Calculated properties

compound  space group  system  method  remark  result
an intermediate of the gas-phase ligand exchange Pt(CH3)2(cod) + SiH(CH3)3 → PtH(CH3)(cod) + Si(CH3)4  -  singlet, whose only reacting bonds are the old Pt-C and the new Pt-H; cod: 1,5-cyclooctadiene  PBE0-D3(BJ)//ωB97X-D3(BJ)  not checked against measurements  relative enthalpy ΔH at 298 K (isolated reactants taken as zero) 11.1 kJ/mol
beta-Ga₂O₃  C2/m  silver replacing gallium, charge +1, spin 1/2, on the Ga site with 6 O at a mean 2.00 Å, about C1 symmetry, nucleus: O with 3 Ga at 1.87 to 2.04 Å and 1 Ag at 2.22 Å, 4.36 Å from the atom with the most spin  PBEsol on HSE06 geometries  -  isotropic ¹⁷O HFCC -40.8 MHz; ¹⁷O dipolar hyperfine coupling T (A∥ = a_iso + 2T) -29.1 MHz; ¹⁷O CQ -1.84 MHz; Voronoi atomic spin population ρ 0.182 electrons
dissociation of adsorbed CH₂NH₂ into adsorbed CH₂ and NH₂ on the Al-terminated (110) surface of D0₂₃ ZrAl₃  -  -  rev-vdW-DF2  -  carbon-nitrogen distance in the activated complex (bond being broken) 2.50 Å; imaginary frequency of the transition state (magnitude, rigid slab) 296 cm^-1; q_Bader(ads) at the TS -1.38 e; zero-point energy correction to the forward activation energy -0.19 eV
a shorted capacitor of polar (Pca21) ZrO2 (001) between Si-ended WSi2(001) electrodes  -  8 cation planes thick, tetragonal WSi2 strained to fit the film, abrupt single-domain model, polarization counted from cubic fluorite, polarized from bottom to top, with one O moved from the film's outermost layer into the electrode at the top interface, one per 53 Å², neutral cell  PBEsol with a finer k-mesh on r²SCAN+rVV10 geometries  the same calculation in r2SCAN+rVV10 missed its lab check  total-energy change for uptake of that oxygen atom by the electrode 3.68 eV
N2 O1 Si2  Cmc2₁  complex formed by aluminum replacing silicon and an oxygen antisite on the nitrogen site, charge +1, spin 1/2, about C1 symmetry, nucleus: O with 2 Si at 1.61 to 1.64 Å, 2.72 Å from the atom with the most spin  PBEsol on HSE06 geometries  -  isotropic ¹⁷O HFCC -1.85 MHz; ¹⁷O dipolar hyperfine coupling T (A∥ = a_iso + 2T) -5.14 MHz; ¹⁷O CQ -4.99 MHz; Voronoi atomic spin population ρ 0.030 electrons
fluorinated anatase TiO2(101), with 5.2 terminal F and 5.2 bridging F per nm², after adsorbing 6.9 HF per nm²  -  1.16 nm² supercell  r²SCAN+rVV10  a rebuilt layer, which a real surface needn't reach  q_F from Bader charge analysis, averaged over added F with 1 Ti in the first coordination shell -0.62 e; mean length of the F-Ti bonds formed by added F with Ti coordination number 1 1.778 Å
product complex for the gas-phase ligand-exchange reaction MoOF₄ + Zn(C₂H₅)₂ → MoO(C₂H₅)F₃ + Zn(C₂H₅)F  -  multiplicity = 1  PW6B95-D3(BJ)//ωB97X-D3(BJ)  not checked against measurements  relative enthalpy ΔH at 298 K (isolated reactants taken as zero) -114.9 kJ/mol
zircon-type HfSiO₄  -  complex formed by a silicon antisite on the hafnium site and an oxygen-site vacancy, charge state +2  r2SCAN meta-GGA  -  net atomic charge from Bader analysis for one Si atom 3.1 Å from the center of the defect 3.17 e; net atomic charge from Bader analysis for one O atom 3.4 Å from the center of the defect -1.48 e; average net Bader charge of 2 oxygen atoms at a distance of 3.6 Å from the defect centre -1.47 e; net atomic charge from Bader analysis for one Si atom 3.8 Å from the center of the defect 3.18 e; average net Bader charge of 2 oxygen atoms at a distance of 3.9 Å from the defect centre -1.48 e; Bader charge of one O atom 4.9 Å from the defect center (lower value of the 2 types at that distance) -1.61 e
single interstitial Sn atom in a-LaAlO₃  -  charge state +2, ground-state site in each structural model, averaged over models  r2SCAN meta-GGA  a learned potential made the glass  net Bader charge of Sn 1.33 e; net magnetic moment (spin) 0.0 Bohr magnetons
H-terminated Si(100)-(2×1) (one H per dimer atom)  -  band of the symmetric C-H stretch of CH3 bonded to C (mixed with the antisymmetric C-H stretch of CH3 bonded to O; 2 modes per cell) at the reacting site after the step Si-H* + Hf(MeCp)2Me(OMe) → Si-Hf(MeCp)2(OMe)* + CH4, 1.2 nm² surface cell  rev-vdW-DF2  the product may have lower forms  mean harmonic wavenumber weighted by IR intensity 2934 cm^-1
Si at the Σ11 (332)[1-10] symmetric tilt grain boundary in fcc Al  -  substituting for Al, 0.89 solute atoms per nm²  r2SCAN meta-GGA  -  minimum Si-Al distance 2.59 Å; Δδn (normal expansion, relative to clean GB) -0.04 Å
bixbyite In₂O₃  Ia3̄  erbium replacing indium, In site with C2 symmetry, charge state +2, free-carrier scattering neglected  PBEsol (partly with r²SCAN force constants) + T-matrix and Boltzmann transport  the same calculation in r2SCAN missed its lab check on dopants that give free carriers; the defect's scattering is probably a little low  κL at room temperature with 1 × 10¹⁷ defects/cm³ 12.8 W/(m K); lattice thermal conductivity at room temperature for a defect concentration of 1 × 10¹⁸ cm⁻³ 12.8 W/(m K); lattice thermal conductivity κl (300 K, 1e19 defects/cm³) 12.4 W/(m K); lattice thermal conductivity (LTC) with 1 × 10^20 defects/cm^3 at room temperature 10.4 W/(m K); kL (300 K, defect conc. 1e21 cm⁻³) 5.93 W/(m K)
rearranged amorphous SiO₂ with free OH groups after adsorption of 2.8 HF/nm²  -  1.45 nm² supercell  RPBE//r²SCAN+rVV10  a rebuilt layer, which a real surface needn't reach; one patch of a glass that a learned potential made  vacuum level shift relative to the unmodified surface, referenced to the electrostatic potential deep in the slab 0.37 eV
4H-SiC  -  interstitial chromium, 4H polytype, Q = +1 e, 1 unpaired electron(s), no phonon scattering by free carriers, 1×10²⁰ cm⁻³ of the defect  HSE06 (partly with r²SCAN force constants) + T-matrix and Boltzmann transport  the same calculation in r2SCAN missed its lab check on dopants that give free carriers; the defect's scattering is probably a little low; leaves out scattering by the defect's spin or reorientation  average phonon-defect scattering rate at 2 THz due to force-constant changes only 0.038 ns⁻¹; average phonon-defect scattering rate at 3 THz due to force-constant changes only 0.21 ns⁻¹; average phonon-defect scattering rate at 4 THz due to force-constant changes only 0.73 ns⁻¹; average phonon-defect scattering rate at 6 THz due to force-constant changes only 5.2 ns⁻¹; average phonon-defect scattering rate at 8 THz due to force-constant changes only 60 ns⁻¹; average phonon-defect scattering rate at 12 THz due to force-constant changes only 110 ns⁻¹
AlN(101̄0) with OH and H coadsorbed one per site on all first-layer Al and N atoms respectively  -  band of the Si-O stretch of O bonded to Al and Si (mixed with the Al-O stretch of O bonded to Al and Si; one mode per cell) at the reacting site after the step O-H* + SiMe3(NMe2) → O-SiMe3* + HNMe2, 0.9 nm² surface cell  rev-vdW-DF2  not checked against measurements; the product may have lower forms  IR band intensity per simulation cell (electric field along the surface normal) 230 km/mol
monoclinic ZrO₂  P2₁/c  complex formed by chlorine replacing oxygen and lanthanum replacing zirconium, charge -1, spin 1/2, on the O site with 3 Zr at a mean 2.09 Å, about C1 symmetry, nucleus: Zr with 7 O at 2.05 to 2.28 Å, 5.57 Å from the atom with the most spin  PBEsol on HSE06 geometries  hardly checked against measurements for such a metal; much of the isotropic part may be the PAW potential's error; the isotropic part is numerically unsure by about 3 MHz; the orbital term is left out, and may be large; the isotropic part lacks core polarization  isotropic component of the ⁹¹Zr hyperfine tensor -7.23 MHz
alpha-Al2O3  R-3c  La on Al's site next to Y on Al's site, charge +2, spin 1, about C1 symmetry, nucleus: O with 3 Al at 1.86 to 1.92 Å, 1 O at 2.11 Å and 1 La at 2.24 Å, 2.11 Å from the atom with the most spin  r²SCAN on HSE06 geometries  in a test radical the isotropic part was over 25% off the all-electron value  isotropic ¹⁷O HFCC -38.2 MHz; ¹⁷O dipolar hyperfine coupling T (A∥ = a_iso + 2T) -26.5 MHz
A-type La₂O₃  -  complex formed by aluminum replacing lanthanum and strontium replacing lanthanum, charge 0, spin 1/2, about C1 symmetry, nucleus: La with 7 O at 2.33 to 2.70 Å, 2.63 Å from the atom with the most spin  HSE06 hybrid DFT  a lower, rearranged state exists; the isotropic part lacks core polarization  principal ¹³⁹La hyperfine coupling of smallest magnitude -17.1 MHz; middle eigenvalue of the ¹³⁹La hyperfine interaction tensor (ordered by absolute value) -17.2 MHz; ¹³⁹La A-tensor principal component (largest in magnitude) 63.8 MHz
Ga-Zn-O in the amorphous phase (Ga:Zn at. ratio 2:1)  -  O atom (bonded to 3 Ga; 2.82 Å from the defect) at an O vacancy holding one H (charge +1; as H on metal; the missing O was bonded to 2 Ga and 1 Zn; nearest metals Ga at 1.7 Å, Zn at 2.0 Å, Ga at 2.5 Å, Zn at 2.9 Å and Ga at 3.1 Å)  r2SCAN meta-GGA  such values missed their lab check; a learned potential made the glass; includes a lasting rearrangement of the glass  C_Q (e²qQ/h) of ¹⁷O 5.24 MHz; electric field gradient asymmetry parameter 0.24
initially bare In0.5Ga0.5As(110), after adsorbing 1.4 Cl per nm²  -  reaction 1/2 Cl2(g) → Cl(surface), 1.46 nm² cell  r²SCAN+rVV10  this method missed its lab check on metals; a rebuilt layer, which a real surface needn't reach; the alloy is an ordered stand-in  mean ΔE_rxn from zero up to this coverage -1.79 eV
a layer of atomic O on the ferromagnetic Ni(111) surface  -  4.2 O atoms/nm²  rev-vdW-DF2  this method missed its lab check on pure metals  layer adsorption energy per O atom, referenced to H₂O(g) minus H₂(g), exothermic negative -0.05 eV
α-GaN  -  complex formed by aluminum replacing gallium and manganese replacing gallium, charge -1, spin 5/2, about C1 symmetry, nucleus: Ga with 4 N at 1.91 to 1.96 Å, 3.19 Å from the atom with the most spin  HSE06 hybrid DFT  the isotropic part lacks core polarization  smallest-magnitude principal value of the ⁶⁹Ga hyperfine tensor 7.66 MHz; ⁶⁹Ga principal hyperfine coupling constant (second largest in magnitude) 8.38 MHz; ⁶⁹Ga A-tensor eigenvalue of largest magnitude 9.84 MHz
polar orthorhombic (Pca21) Hf0.5Zr0.5O2 with Y on 12.5% of the cation sites and compensating vacancies on 3.12% of the O sites  -  (111) film at 0% biaxial strain, one quasi-random Hf14Zr14Y4O62 cell, lowest unconstrained path found for polarization reversal in 32 formula units  DFT-LDA  not checked against measurements  switching barrier Eb 62.6 meV per formula unit
ordered Hf₀.₅Zr₀.₅O₂  Pc  complex formed by aluminum replacing zirconium and tungsten replacing hafnium, polar o-phase, layer-ordered Hf/Zr (alternating (001) planes), q = -3, S = 1 state, quasi-C1 symmetry  r²SCAN on HSE06 geometries  -  total net spin on aluminum atoms 0.01 electrons; total net spin on hafnium atoms 0.05 electrons; total net spin on oxygen atoms 0.43 electrons; total net spin on tungsten atoms 1.52 electrons; total net spin on zirconium atoms -0.02 electrons
B2 Ta1  P6/mmm  interstitial fluorine, lowest-energy site, F coordinated by 1 B  r2SCAN meta-GGA  the real crystal is probably full of vacancies, unlike this ideal one  minimum F-B distance 1.58 Å; shortest distance from F to any B site of the undistorted host lattice 1.19 Å
amorphous In-Ga-Zn-O (In:Ga:Zn = 4:1:1)  -  O atom (neighbours Ga at 1.86 Å (which has 4 O), Zn at 2.02 Å (4 O), In at 2.24 Å (5 O), In at 2.43 Å (6 O); 2.14 Å from the defect) at an O vacancy (charge +2; the missing O was bonded to 2 In and 1 Ga; nearest metals In at 2.0 Å, Ga at 2.1 Å, In at 2.7 Å, Zn at 3.1 Å and Ga at 3.1 Å), 1 eV broadening, energies calibrated against the measured ZnO peak  r²SCAN with half a core hole  not checked against measurements; a learned potential made the glass  peak absorption cross section at the oxygen K edge (1st peak out of 4) 1.01 Mb; σ_peak (O K-edge, 2nd of 4 peaks) 1.05 Mb; absolute height of the 3rd of 4 oxygen K-edge absorption peaks 0.94 Mb; peak absorption cross section σ_peak at the oxygen K edge (4th peak out of 4) 0.44 Mb
cyclo[C(CCH)CCHCHCH] adsorbed on the Rh(211) surface bearing 15.0 O per nm²  -  supercell area of 1.07 nm²  RPBE//rev-vdW-DF2  the same calculation in rev-vdW-DF2 missed its lab check on clean surfaces; the surface itself rearranges; the search may have missed a lower arrangement of the layer  E_f (vs. CH₄(g), H₂(g)) 12.63 eV; adsorption energy penalty vs. the clean surface (positive = weaker binding) 3.33 eV
H loss from AlH(CH₃)₂* to give Al(CH₃)₂* and H* on the Al-terminated (110) facet of Al₃Ta already carrying 5.7 I adatoms per nm²  -  supercell area of 1.4 nm²  harmonic transition-state theory on optB88-vdW//rev-vdW-DF2  the same calculation in rev-vdW-DF2 missed its lab check on clean surfaces' barriers; any barrier to entering the layer is left out  log10 of the reactive sticking coefficient at 300 °C, neglecting site blocking by the layer 0.0
O4 Si1 Zr1  I4₁/amd  complex formed by fluorine replacing oxygen and nitrogen replacing oxygen, charge-state-specific ground-state geometry  HSE06 hybrid DFT  the supercell may bias an open shell's anisotropy; its two charges lie on unlike sites or axes; not checked against measurements  (+1/0) charge transition level above the VBM at -1.5% hydrostatic volume change 2.073 eV; (+1/0) charge transition level above the VBM at +1.5% hydrostatic volume change 2.102 eV; ε(+1/0) − E_VBM at -2% biaxial (001) strain 2.047 eV; ε(+1/0) − E_VBM at +2% biaxial (001) strain 2.099 eV; Fermi level above EV at which the stable charge state changes between +1 and 0, for the lowest-energy defect orientation at -1% strain under uniaxial stress along [100] 2.115 eV; Fermi level above EV at which the stable charge state changes between +1 and 0, for the lowest-energy defect orientation at +1% strain under uniaxial stress along [100] 2.128 eV
SrTiO₃–SrHfO₃ perovskite superlattice with (110) orientation  -  3/1 stacking of cation planes, fully relaxed cell, P21 symmetry, pseudocubic setting a ≤ b  PBEsol on r²SCAN+rVV10 geometries  not checked against measurements  a-axis Born effective charge averaged over the Hf atoms 6.72 e; average Hf Born charge Z* parallel to b 6.69 e; ⟨Z*cc⟩ of Hf 5.76 e; a-axis Born effective charge averaged over the O atoms -3.05 e; average O Born charge Z* parallel to b -3.09 e; ⟨Z*cc⟩ of O -2.83 e
baddeleyite-type HfO₂  -  complex formed by lutetium replacing hafnium and zirconium replacing hafnium, charge +1, spin 1, about C1 symmetry, nucleus: O with 3 Hf at 2.04 to 2.17 Å, 2.61 Å from the atom with the most spin  HSE06 hybrid DFT  -  smallest-magnitude principal value of the ¹⁷O hyperfine tensor 0.40 MHz; ¹⁷O HFC principal value Aii (second largest in magnitude) 0.72 MHz; ¹⁷O principal hyperfine coupling constant (largest in magnitude) -27.1 MHz; core-polarisation term of the isotropic ¹⁷O HFCC 7.81 MHz
amorphous In-Ga-Zn-O (In:Ga:Zn = 2:1:3)  -  O atom (bonded to 3 In; to 3 In and 1 Zn without the defect; 3.37 Å from the defect) at an O vacancy with one H 3.6 Å away (charge -1; as H on metal; the missing O was bonded to 1 In, 2 Ga and 1 Zn; the metals nearest to the vacant site are Ga at 1.3 Å, In at 1.7 Å, Zn at 2.7 Å, Ga at 3.1 Å and Zn at 3.3 Å)  r2SCAN meta-GGA  not checked against measurements; a learned potential made the glass; metals trap two of the electrons, and in HSE06 such forms are almost never as stable as charge +1; without the cell's charged background, about 0.2 eV higher per unit of positive charge; with the core hole its sign may differ  initial-state O 1s core-level shift (CLS) from the mean O binding energy in the defect-free film -0.28 eV; ΔEB(O 1s, initial state) with respect to the same site in the defect-free cell -0.15 eV